Simulation summary

[r²SCAN with HSE06 band edges + a hydrogenic model with r²SCAN's band mass] GaN, sulfur dopant on a nitrogen site (remark: the host's gap may be too narrow; this method missed its lab check): (0/+) CTL above the VBM = 3.19 eV, (0/+) CTL below the CBM = 0.03 eV [experiment: GaN (P63mc): defect level below the conduction band 48 meV, or 0.048 eV (for S, donor, ion-implanted)]
[r²SCAN] AlAs (F-43m), in tension along [111], other stresses relaxed: d(Al–As) of the most stretched bond at tensile strain ε = 0% = 2.457 angstrom, d(Al–As) of the most stretched bond at tensile strain ε = 1% = 2.471 angstrom, d(Al–As) of the most stretched bond at tensile strain ε = 2.5% = 2.494 angstrom, d(Al–As) of the most stretched bond at tensile strain ε = 5% = 2.536 angstrom, d(Al–As) of the most stretched bond at tensile strain ε = 7.5% = 2.585 angstrom, d(Al–As) of the most stretched bond at tensile strain ε = 10% = 2.641 angstrom
[scalar-relativistic Hartree-Fock] an isolated pair of neutral H and Mg atoms, lowest electronic state found, head-on collision, by centre-of-mass energy (remark: not checked against measurements): minimum approach distance at an energy of 1000 eV = 0.0999 angstrom
[rev-vdW-DF2] CH3C(CH2)NH2 on the (0001) surface of cobalt: change in zero-point energy upon adsorption = 0.01 eV, Bader charge on the adsorbate (net) = -0.30 e, Δφ on adsorption at 0.85 nm² per adsorbate = -1.36 eV, largest harmonic frequency of the adsorbed species = 3397 cm^-1
[RPBE//rev-vdW-DF2] reaction star-C4* → CCC* + C* on Ni/Si-terminated NiSi(111), star-C4: three bare carbon atoms around a fourth (remark: not checked against measurements; the surface itself rearranges): reaction energy at infinite separation of the adsorbed species = -0.68 eV
[ωB97M(2)//PBE0-D3(BJ)] gas-phase reaction Mg(thd)2 + H2O → Mg(OH)(thd) + Hthd, thd: 2,2,6,6-tetramethyl-3,5-heptanedionato (remark: not checked against measurements): reaction enthalpy change, ΔH_rxn (298 K) = 138.4 kJ mol⁻¹
[r²SCAN+rVV10] m-phase Hf0.5Zr0.5O2 with P21/c symmetry, clamped to the polar phase's (101) plane at -1% biaxial strain, in its own lowest orientation, one quasi-random Hf16Zr16O64 cell (remark: the monoclinic phase is strongly distorted): average effective coordination number of Hf = 6.0, d_mean(Hf), bond length = 2.100 angstrom, average effective coordination number of Zr = 6.1, d_mean(Zr), bond length = 2.119 angstrom, average effective coordination number of O = 3.1, d_mean(O), bond length = 2.113 angstrom
[harmonic transition-state theory on optB88-vdW//rev-vdW-DF2] CHC(ads) → C2(ads) + H(ads) on the Ir(111) surface (remark: the same calculation in rev-vdW-DF2 missed its lab check on barriers): base-10 logarithm of the forward reaction rate constant in s⁻¹ at 200 °C = -1.6, base-10 logarithm of the forward reaction rate constant in s⁻¹ at 300 °C = 1.0, base-10 logarithm of the forward reaction rate constant in s⁻¹ at 400 °C = 2.8, log10 of the reverse rate constant in s⁻¹ at 300 °C, per site at unit coverages = 6.5
[HSE06-D3(BJ)//r²SCAN+rVV10] amorphous WO3 slab with a surface OH density of 4.1 per nm², modeling the native oxide on tungsten, reaction Hf(NMe2)4 → HfC8H24N4(H2)* (in which the surface's O-H bond parts, with what it took from the surface in brackets; Hf(NMe2)4 = tetrakis(dimethylamido)hafnium) at a full inhibitor layer of (dimethylamino)trimethylsilane (bound by SiMe3(NMe2) + H* → SiC3H9* + C2H7N; 2.7 per nm²), less one molecule per cell,, 1.46 nm² cell (remark: not checked against measurements; an unconfirmed saddle; one patch of a glass that a learned potential made): apparent activation energy relative to the separated reactants = 0.18 eV, activation barrier from the adsorbed state = 1.06 eV
[B2GP-PLYP-D3(BJ)//ωB97X-D3(BJ)] the gas-phase ion-pair formation e⁻ + ZrF(NMe2) → Zr(NMe2)⁺ (rearranged) + F⁻ + e⁻ (remark: not checked against measurements; a ground state's spin is unsure): minimum energy thermochemically required for the reaction at 0 K = 8.97 eV
[B2GP-PLYP-D3(BJ)//ωB97X-D3(BJ)] gas-phase dissociative electron attachment e⁻ + Hf(MeCp)Me → Hf(MeCp)⁻ + CH3 (remark: not checked against measurements; a ground state's spin is unsure; spin-contaminated): minimum energy thermochemically required for the reaction at 0 K = 2.81 eV
[scalar-relativistic LDA] single gas-phase pair of neutral Se and Xe atoms, lowest electronic state found, spin-unrestricted (remark: unlike r2SCAN's): N↑ − N↓ at 0.45 Å separation = 2
[r²SCAN] amorphous InGaZnO4 of low density (5.24 g/cm³), O atom (bonded to 2 In and 1 Zn; 3.14 Å from the defect) at interstitial H (charge -1; as H on metal; nearest metals Zn at 1.6 Å, Zn at 1.7 Å, Ga at 2.7 Å, Zn at 3.1 Å and In at 3.1 Å) (remark: not checked against measurements; a learned potential made the glass; usually not the lowest form at this charge; without the cell's charged background, about 0.2 eV higher per unit of positive charge; with the core hole its sign may differ): O 1s binding energy shift in the initial-state approximation, relative to the O mean in the pristine film = -0.48 eV, O 1s binding energy shift in the initial-state approximation, relative to the same atom without the defect = -0.22 eV
[r²SCAN] α-Tl, r2SCAN structure: specific Sharvin conductance, (0001) plane = 0.791 ×10¹⁵ S/m², specific Sharvin conductance, (10-10) plane = 0.603 ×10¹⁵ S/m², specific Sharvin conductance, (11-20) plane = 0.571 ×10¹⁵ S/m², specific Sharvin conductance, (10-11) plane = 0.657 ×10¹⁵ S/m²
[LC-ωPBE-D3(BJ)/SMD//B3LYP-D4] the aqueous reaction H3PO4 + H10O7Si5 (SMILES O[Si]1(O)O[SiH2]O[SiH2]O[SiH2]O[SiH2]O1) → Si(OH)2(OP(O)(OH)2)(OSiH2OSiH2OSiH2OSiH2OH), undissociated molecules at 1 mol/L in pure water, no explicit solvent (remark: checked against only a few measurements): Gibbs free energy change for the reaction at 25 °C = 16.2 kJ mol⁻¹
[r²SCAN+rVV10] CF3COOH precursor or gas species adsorbed on hydroxylated anatase TiO2(001), terminal OH site density 4.7/nm², coverage 0.78 per nm², intact (remark: the real surface's reconstruction is left out): deformation energy of the surface = 0.42 eV, deformation energy of the adsorbate = 0.21 eV, interaction term of the adsorption energy, with adsorbate and surface in their deformed geometries = -1.60 eV, nonlocal correlation contribution to the adsorption energy (dispersion) = -0.21 eV
[ωB97M-V//r²SCAN+rVV10] amorphous SiO2 with a surface OH concentration of 4.1 × 10¹⁴ cm⁻², etch step (*O)2SiF(OH) + HF(g) + H2O(g) → (*O)SiF2(OH) + *OH + H2O(g) (HF breaking the Si-O back bond, with H2O as the proton's relay), at a site where one Si atom starts bonded to F at 1.59, O at 1.59, O at 1.61, O at 1.63 Å, 1.45 nm² cell (remark: r2SCAN+rVV10 missed its lab check on barriers; a better way to the gas may need less; one patch of a glass that a learned potential made; one site of one small amorphous model; the reference surface relaxed to a lower form; the surface is metastable, as it has a lower form): overall activation barrier including product desorption (maximum energy increase from any state to a subsequent one) = 0.82 eV
[HSE06] H_i near the m-HfO2(001)/a-SiO2 interface, 1.5 Å into the amorphous SiO2 from interface 1, bonded to 1 O at charge +1, bonded to 1 Si at charge -1 (remark: one site in one model): total spin magnetic moment (q = +1) = 0.00 Bohr magnetons, distance from the H atom to its nearest bonded neighbor, O, in the +1 charge state = 0.962 angstrom, IAO charge of the H atom, charge state +1 = 0.42 e
[ωB97M-V without VV10//ωB97X-D3(BJ)] gaseous AlMe(OH), name: hydroxo(methyl)aluminium: permanent electric dipole moment = 1.00 D
[HSE06] GeSi3 (P-4m2), tungsten dopant on a germanium site, an ordered alloy (remark: spin-orbit coupling matters here, and is left out; less sure for a partly filled d or f shell; a charge may not be stable; this method missed its lab check): (-/0) CTL above the VBM = 0.90 eV, (-/0) CTL below the CBM = 0.02 eV
[GGA-PBEsol] Ta solute at the Σ5(210)[001] STGB in bcc Mo, one solute atom per 0.89 nm² (remark: only its sign in r2SCAN was checked against measurements): change in ideal work of separation per segregant atom, Rice-Wang thermodynamic model, segregant at its most favourable site on either fracture surface (negative if embrittling) = 0.12 eV
[r²SCAN on r²SCAN+rVV10 geometries] bare Rh(111) slab, surface Rh atom (bonded to 9 Rh, and to Ga of the adsorbate; level with the adsorbate-free surface's top heavy atom; one of 2 alike) beside reacted GaEt3 (split into C2H5Ga (on Rh) and 2 × C2H5 (on Rh)), coverage 1.01 per nm² (remark: other products may be lower): Bader charge on Rh in the ground state = -0.21 e, Bader atomic charge q(Rh) in the core-hole final state, hole charge counted = -0.30 e
[r²SCAN+rVV10] Si(100)-(2×1) with the dangling bond of each dimer atom saturated by H, band of the wag of CH2 bonded to C and N (mixed with the umbrella of CH3 bonded to C; 3 modes per cell) at the reacting site after the step Si-H* + Hf(NEtMe)4 → Si-Hf(NEtMe)3* + HNEtMe, 1.2 nm² cell (remark: not checked against measurements; this method's intensities are noisy on Si and Ge, and weak ones by twofold or more; the product may have lower forms): IR band intensity per simulation cell (electric field along the surface normal) = 2.6 km/mol
[transition-state theory on r²SCAN+rVV10] a-HfO2 with an OH site density of 6.7 sites/nm², trichloro(cyclopentadienyl)hafnium adsorbed on a full inhibitor layer of bis(dimethylamino)dimethylsilane (bound by SiMe2(NMe2)2 + H* → SiC4H12N* + C2H7N; 1.7 per nm²), 1.19 nm² cell (remark: not checked against measurements; one patch of a glass that a learned potential made; with estimated vibrations): log10 of the rate coefficient for molecular desorption in s⁻¹ at 150 °C = 12.5
[rev-vdW-DF2//r²SCAN+rVV10] W(110) with 0.9 I/nm² on the terrace, etch step *WI2 + *I → WI3(g) (the W is an adatom, and takes I from the terrace), 1.13 nm² cell (remark: not checked against measurements; other bonds change too; the open-shell product is less sure): reaction energy with the separated products as the final state = 7.55 eV, desorption energy of the volatile product = 7.25 eV
[r²SCAN] B substituting for Si at the coincidence interface of tetragonal MoSi2(110) with Si-terminated 3C-SiC(111), substituting on the most open Si site, one solute atom per 0.71 nm², matched at 4:9 surface cells, rotated by 0.1°, SiC strained by -2% and -2.3% (remark: not checked against measurements; an idealized interface, with no sites tried inside the SiC; the solute relaxes over 1 Å off that site): segregation energy relative to a substitutional site in bulk MoSi2 (negative = favorable segregation) = 0.17 eV
[r²SCAN+rVV10//rev-vdW-DF2] reaction Ti(CH3CH(CH3)O)(CH3C(CH3)O)* → Ti(CH3CH(CH3)O)* + CH3C(CH3)O* on Si-terminated C54-TiSi2(111) (remark: this method puts whole depositions too far uphill): reaction energy at infinite separation of the adsorbed species = 0.12 eV
[PW6B95-D3(BJ)//ωB97X-D3(BJ)] gas-phase reaction Ru(dmbd)(CO)2 + Si(NH2)(OSiH3)3 → RuH(NHSi(OSiH3)3)(dmbd)(CO)2, second reactant: a molecular model of an amino group on oxide; surface modeled: silicon oxynitride; dmbd: 2,3-dimethylbutadiene (remark: not checked against measurements): enthalpy change from reactants to products at 298 K = 19.6 kJ mol⁻¹
[detailed balance with unit sticking on r²SCAN+rVV10//rev-vdW-DF2] AlH3(N(CH3)3) adsorbed on the Ru(0001) surface (remark: the same calculation in rev-vdW-DF2 missed its lab check on binding energies): lg(k_des/s⁻¹) at T = 200 °C = -32.4, lg(k_des/s⁻¹) at T = 300 °C = -23.8, lg(k_des/s⁻¹) at T = 400 °C = -17.7
[ωB97M-V/SMD//B3LYP-D4] second transition structure along the aqueous reaction pathway for water-induced Si–O scission in SiO2 modeled as a SiF3-OSi(OH)2F cluster, 3 further explicit waters, in pure water, associative path; at this point: H transfer: Si–O(leaving group) Wiberg bond index = 0.66, net atomic charge of the silicon centre from intrinsic atomic orbitals = 2.04 e, intrinsic atomic orbital (IAO) charge of the departing oxygen = -1.03 e
[ωB97M-V//ωB97X-D3(BJ)] GeHCl2 → GeCl2 + H (gas phase) (remark: not checked against measurements): bond dissociation energy (BDE) at 0 K = 1.23 eV
[harmonic transition-state theory on optB88-vdW//rev-vdW-DF2] reaction Rh(C2H4)* → Rh* + C2H4* on Si-terminated MnP-type RhSi(011) (axes b < a < c) (remark: the same calculation in rev-vdW-DF2 missed its lab check on barriers): base-10 logarithm of the forward reaction rate constant in s⁻¹ at 200 °C = -0.6, base-10 logarithm of the forward reaction rate constant in s⁻¹ at 300 °C = 1.6, base-10 logarithm of the forward reaction rate constant in s⁻¹ at 400 °C = 3.2, log10 of the reverse rate constant in s⁻¹ at 300 °C, per site at unit coverages = 6.5